DFT results

Task: estimate the PET-OMat-S (machine-learned potential) result for MoRh₃Pt₄ (I4/mmm, tetragonal).
Answer: heat of formation -0.2 eV atom⁻¹

Task: estimate the DFT (LDA) result for Sr2Pd2TeSeO12 (C2) (remark: doubtful: it includes the strain energy of another functional's geometry).
Answer: heat of formation -1.7 eV atom⁻¹

Task: estimate the PET-OMAD-S (machine-learned potential) result for Y₄Pt₃Ga (Pmm2, orthorhombic) ((001) plane strained biaxially by -2%).
Answer: mean atomic volume 21 A^3/atom

Q: What does DFT-HSE06 give for BaCaCu₄O₆ (P2₁/m, monoclinic)?
A: The calculated band gap E_g is 0.8 eV.